DFT results

MnMgC2O6 (space group R-3), -1.5% biaxial strain in the (10-10) plane / PBEsol+DMFT / largest paramagnetic-state d-shell local moment at long times: 4.867 μB / highest instantaneous on-site magnetic moment of the d electrons: 4.880 μB
Al2Co3Ge (space group Cmmm), on the lattice of Co3Ga2Ge / PBEsol+DMFT / largest paramagnetic-state d-shell local moment at long times: 0.316 μB / highest instantaneous on-site magnetic moment of the d electrons: 1.358 μB / effective mass enhancement: 1.628
Mn3Nb2Ti (space group P4/mmm), -0.5% uniaxial strain along [100] / PBEsol+DMFT / largest paramagnetic-state d-shell local moment at long times: 0.224 μB / highest instantaneous on-site magnetic moment of the d electrons: 1.882 μB / effective mass enhancement: 1.348
Co4NiNb (space group F-43m) / PBEsol+DMFT / largest paramagnetic-state d-shell local moment at long times: 0.461 μB / highest instantaneous on-site magnetic moment of the d electrons: 1.748 μB / effective mass enhancement: 1.806
HfMnSb2 (space group P-3m1) / PBEsol+DMFT / largest paramagnetic-state d-shell local moment at long times: 3.653 μB / highest instantaneous on-site magnetic moment of the d electrons: 3.779 μB
Mo4VNb (space group Cmmm) / PBEsol+DMFT / largest paramagnetic-state d-shell local moment at long times: 0.123 μB / highest instantaneous on-site magnetic moment of the d electrons: 1.847 μB / effective mass enhancement: 1.134
Hf2Ti2O (space group P-3m1), on the lattice of Hf2Zr2O / PBEsol+DMFT / largest paramagnetic-state d-shell local moment at long times: 0.260 μB / highest instantaneous on-site magnetic moment of the d electrons: 1.692 μB / effective mass enhancement: 1.279
SnTi2 (space group I4/mmm), on the lattice of Hf2Sn / PBEsol+DMFT / largest paramagnetic-state d-shell local moment at long times: 0.263 μB / highest instantaneous on-site magnetic moment of the d electrons: 1.708 μB / effective mass enhancement: 1.293
CoLaGe (space group P4/nmm) / PBEsol+DMFT / largest paramagnetic-state d-shell local moment at long times: 0.637 μB / highest instantaneous on-site magnetic moment of the d electrons: 1.539 μB / effective mass enhancement: 2.183
PbNiCu2O4 (space group P2/m), on the lattice of Cu2NiSnO4 / PBEsol+DMFT / largest paramagnetic-state d-shell local moment at long times: 1.853 μB / highest instantaneous on-site magnetic moment of the d electrons: 1.899 μB
CaYIr2Rh2 (space group Imm2) / PBEsol+DMFT / largest paramagnetic-state d-shell local moment at long times: 0.074 μB / highest instantaneous on-site magnetic moment of the d electrons: 1.203 μB / effective mass enhancement: 1.060
NiPtBr6 (space group R-3) / PBEsol+DMFT (remark: not the ground state) / largest paramagnetic-state d-shell local moment at long times: 1.834 μB / highest instantaneous on-site magnetic moment of the d electrons: 1.890 μB
Zn4Cu2Rh (space group I4/mmm), on the lattice of RhPt2Zn4 / PBEsol+DMFT / largest paramagnetic-state d-shell local moment at long times: 0.031 μB / highest instantaneous on-site magnetic moment of the d electrons: 1.018 μB / effective mass enhancement: 1.032
LaNiGa3 (space group I-4m2) / PBEsol+DMFT / largest paramagnetic-state d-shell local moment at long times: 0.094 μB / highest instantaneous on-site magnetic moment of the d electrons: 0.995 μB / effective mass enhancement: 1.206
Zn6CuMn (space group P4/mmm) / PBEsol+DMFT / largest paramagnetic-state d-shell local moment at long times: 2.785 μB / highest instantaneous on-site magnetic moment of the d electrons: 3.045 μB
Ti3S2Se4 (space group P-3m1) / PBEsol+DMFT / largest paramagnetic-state d-shell local moment at long times: 0.030 μB / highest instantaneous on-site magnetic moment of the d electrons: 1.477 μB / effective mass enhancement: 1.052
ZnNb2Cl6 (space group C2/m) / PBEsol+DMFT / largest paramagnetic-state d-shell local moment at long times: 0.256 μB / highest instantaneous on-site magnetic moment of the d electrons: 1.602 μB / effective mass enhancement: 1.377
Ti2Pt2InSb (space group I-42d) / PBEsol+DMFT / largest paramagnetic-state d-shell local moment at long times: 0.063 μB / highest instantaneous on-site magnetic moment of the d electrons: 1.600 μB
Fe2NiPd (space group Cmmm), on the lattice of Fe2PtPd / PBEsol+DMFT / largest paramagnetic-state d-shell local moment at long times: 2.692 μB / highest instantaneous on-site magnetic moment of the d electrons: 2.862 μB
distrontium cuprate (space group Immm) / PBEsol+DMFT / largest paramagnetic-state d-shell local moment at long times: 0.139 μB / highest instantaneous on-site magnetic moment of the d electrons: 0.760 μB / effective mass enhancement: 1.616
AlAgCo2 (space group P3m1), +2% uniaxial strain along [1-100] / PBEsol+DMFT / largest paramagnetic-state d-shell local moment at long times: 1.301 μB / highest instantaneous on-site magnetic moment of the d electrons: 1.782 μB / effective mass enhancement: 3.026
NiCoLaAs2 (space group I-4m2) / PBEsol+DMFT / largest paramagnetic-state d-shell local moment at long times: 0.463 μB / highest instantaneous on-site magnetic moment of the d electrons: 1.423 μB / effective mass enhancement: 1.604
Ti2SiPTe2 (space group P-4m2) / PBEsol+DMFT / largest paramagnetic-state d-shell local moment at long times: 0.102 μB / highest instantaneous on-site magnetic moment of the d electrons: 1.610 μB / effective mass enhancement: 1.128
MnPdPt2O6 (space group Cmmm) / PBEsol+DMFT (remark: not the ground state) / largest paramagnetic-state d-shell local moment at long times: 4.851 μB / highest instantaneous on-site magnetic moment of the d electrons: 4.867 μB
Heusler InPd2Zr / PBEsol+DMFT / largest paramagnetic-state d-shell local moment at long times: 0.025 μB / highest instantaneous on-site magnetic moment of the d electrons: 0.756 μB / effective mass enhancement: 1.014
W3Fe5 (space group P4/mmm), at 1.5 GPa / PBEsol+DMFT / largest paramagnetic-state d-shell local moment at long times: 1.496 μB / highest instantaneous on-site magnetic moment of the d electrons: 2.159 μB
FeInF6 (space group P-1), -0.5% uniaxial strain along [11-20] / PBEsol+DMFT / largest paramagnetic-state d-shell local moment at long times: 4.805 μB / highest instantaneous on-site magnetic moment of the d electrons: 4.823 μB
ZnCo4V3 (space group R-3m) / PBEsol+DMFT / largest paramagnetic-state d-shell local moment at long times: 0.803 μB / highest instantaneous on-site magnetic moment of the d electrons: 1.938 μB / effective mass enhancement: 2.043
VHf2S3Se3 (space group P3m1) / PBEsol+DMFT / largest paramagnetic-state d-shell local moment at long times: 1.312 μB / highest instantaneous on-site magnetic moment of the d electrons: 2.067 μB / effective mass enhancement: 2.227
manganese aluminum boride MAB phase, +3% biaxial strain in the (001) plane / PBEsol+DMFT / largest paramagnetic-state d-shell local moment at long times: 0.550 μB / highest instantaneous on-site magnetic moment of the d electrons: 1.910 μB / effective mass enhancement: 1.681
CrMo2Ru6Si3 (space group Immm) / PBEsol+DMFT / largest paramagnetic-state d-shell local moment at long times: 2.519 μB / highest instantaneous on-site magnetic moment of the d electrons: 2.947 μB
SnFeMn2 (space group F-43m) / PBEsol+DMFT / largest paramagnetic-state d-shell local moment at long times: 3.470 μB / highest instantaneous on-site magnetic moment of the d electrons: 3.640 μB